First-principles data

Cl at the bcc Mo Σ9 (221)[1-10] symmetric tilt GB, one impurity atom per 0.89 nm² by GGA-PBEsol (remark: the same calculation in r2SCAN missed its lab check) -> impurity segregation energy from substitutional solution in bulk molybdenum, energetically most favourable site (negative if bound) -2.07 eV